Q: What does r²SCAN+rVV10 give for the ligand transfer Cl* + CH3COOH → CH3COO* + HCl, which hands CH3COO to a top Ni atom (originally bonded to 5 Cl) on (10-14) facet of NiCl2 (surface area of 1.44 nm² per cell)?
A: The O-Ni separation at the saddle point (bond formed in the reaction) is 1.98 angstrom, the H-Cl separation at the saddle point (bond formed in the reaction) is 1.30 angstrom, the H-O separation at the saddle point (bond broken in the reaction) is 2.11 angstrom, the Cl-Ni separation at the saddle point (bond broken in the reaction) is 2.59 angstrom and the lower bound on the imaginary frequency of the transition state is 137 cm-1.